Simulation summary

gallium monoarsenide (GaAs) [F-43m], ordered alloy with C substituting for 1 of 8 Ga atoms, cell formula Ga7CAs8, SG F-43m, charge 0 | r2SCAN | average lattice parameter a referred to the host unit cell 5.572 Å | (V_alloy − V_host) per C atom -18.6 Å3